Computed values

crystal; space group; system; functional; remark; result
Cr-substituted GaN in the layered hexagonal phase, kept flat, with Cr at 4.17% cation-site occupancy; -; stress-free, one quasi-random Ga46Cr2N48 cell; r²SCAN+rVV10; -; "effective coordination number of Ga 3.6; mean bond length of Ga 1.941 Å; effective coordination number of Cr 4.7; mean bond length of Cr 2.026 Å; effective coordination number of N 3.6; mean bond length of N 1.944 Å"
cyclo[CH2CH2CH2CH2CH](ads) → cyclo[CH2CH2CH2CHCH](ads) + H(ads) over Al/Cu-terminated θ-CuAl2(101); -; -; optB88-vdW//rev-vdW-DF2; the same calculation in rev-vdW-DF2 missed its lab check; activation barrier from the adsorbed reactant 1.12 eV
TaN (tantalum nitride); P-6m2, hexagonal; Hf impurity, rich limits set by the pure elements or spontaneous vacancies, ignoring other compounds; PBEsol on r²SCAN geometries; the same calculation in r2SCAN missed its lab check; "equilibrium activation energy of diffusion by Ta vacancies, from its most stable site (Ta-rich) 7.23 eV; equilibrium activation energy of diffusion by Ta vacancies, from its most stable site (N-rich) 4.56 eV"
α-cristobalite SiO2(101) surface with 4.9 single silanol groups per nm²; -; "band of the symmetric C-H stretch of CH2 bonded to C and N (mixed with the symmetric C-H stretch of CH3 bonded to C; one mode per cell) at the reacting site after the step O-H* + SiMe3(NEt2) → O-SiMe2(NEt2)* + CH4, 1.6 nm² cell"; r²SCAN+rVV10; "not checked against measurements; the product may have lower forms"; infrared intensity (per cell, field normal to the surface) 3.6 km/mol
a-InGaO (In:Ga = 1:5); -; "O atom (bonded to 3 Ga; 3.24 Å from the defect) at interstitial H (charge -1; as a hydroxyl; nearest metals Ga at 2.6 Å, Ga at 2.6 Å, Ga at 2.8 Å, Ga at 2.8 Å and In at 3.0 Å)"; LAK on r²SCAN geometries; "such values missed their lab check; a learned potential made the glass; the structure isn't a minimum in HSE06; metals trap two of the electrons, and in HSE06 such forms are almost never as stable as charge +1; includes a lasting rearrangement of the glass; the sign means little, as η is near 1"; quadrupole coupling C_Q of ¹⁷O 3.72 MHz
hydroxylated (-111) face of monoclinic-phase ZrO2 bearing 4.5 bridging OH groups per square nanometer; -; "O atom (bonded to C; accepting an H bond from O) of intact adsorbed CoCp(CO)2, coverage 0.75 per nm²"; PBEsol ΔSCF on r²SCAN+rVV10 geometries; not checked against measurements; core-level O 1s binding-energy shift (relative to O bonded to C in gaseous CoCp(CO)2) -0.47 eV
Ge(111) with one H bonded to every outermost Ge atom; -; etch step (*Ge)GeF3 + F(g) → *Ge• + GeF4(g) (F• breaking the last Ge-Ge back bond), 1.25 nm² cell; RPBE//r²SCAN+rVV10; "not checked against measurements; its electronic state is in doubt"; reaction energy (from the separated reactants to the separated products) -2.91 eV
Pd2Si; P-62m; He trapped at a vacancy of Pd, the lowest of the inequivalent Pd sites, He next to 5 Si and 12 Pd; r2SCAN; -; "vibrational energy ħω of He in the fixed host (lowest of three modes) 47 meV; vibrational energy ħω of He in the fixed host (middle of three modes) 55 meV; vibrational energy ħω of He in the fixed host (highest of three modes) 56 meV"